In5P2AsSb2 [F222], Ge substituting for In (next to 4 Sb), 1 in 15
functional: DFT-PBEsol
calculated gap between filled and empty levels: 0.000 eV

Pb5Sn2S5Se2 [Cm], substitutional bismuth impurity at the lead site (BiPb) (site 1 of 5), 1 in every 15 substituted
functional: DFT (LDA)
calculated gap between filled and empty levels: 0.000 eV

WMo3S7Te [Pm], Bi substituting for Mo (site 2 of 3), 1 in 12
functional: DFT-PBEsol
calculated gap between filled and empty levels: 0.000 eV

CaFeTeO6 [P312], neutral interstitial hydrogen (H_{i}), 27-site supercell
functional: LAK
calculated gap between filled and empty levels: 0.046 eV

SrAl2S4 (strontium thioaluminate) [Cccm], substitutional tin impurity at the aluminum site (SnAl), 1 in every 12 substituted
functional: CAM-B3LYP
calculated gap between filled and empty levels: 3.604 eV
net spin moment of the cell: 1 μB
largest spin moment on one atom: 0.204 μB

Cu2HgSnTe4 [I-42m], Mn substituting for Sn, 1 in 4
functional: HSEsol
remark: doubtful: the moment doesn't fit the electron count, so bands are partly filled on this k-mesh
calculated gap between filled and empty levels: 0.000 eV
net spin moment of the cell: 3.75 μB
largest spin moment on one atom: 4.361 μB

TlSbP2S6 [P21], Cd substituting for Tl, 1 in 4
functional: DFT-PBEsol
calculated gap between filled and empty levels: 0.186 eV

BaSrGeO4 [P2_1/m], substitutional lanthanum impurity at the barium site (LaBa), 25% La doping
functional: hybrid DFT (HSE06)
calculated gap between filled and empty levels: 0.000 eV

MgHfPt2Sb2 [Fdd2], neutral hafnium vacancy (VHf), 24-site supercell
functional: r2SCAN+rVV10
calculated gap between filled and empty levels: 0.000 eV

Ga2B2P3Sb [P1], neutral boron antisite on the phosphorus site (BP) (site 3 of 6), 32-site supercell
functional: DFT-PBEsol
calculated gap between filled and empty levels: 0.000 eV

Sr2CrTaO6 [I4/m], neutral O vacancy (6-fold site), 30-atom cell
functional: DFT-PBEsol
remark: not the ground state
calculated gap between filled and empty levels: 0.000 eV

GaAl5As4Sb2 [P2], neutral gallium interstitial (Ga_{i}), 24-site supercell
functional: AM05
calculated gap between filled and empty levels: 0.000 eV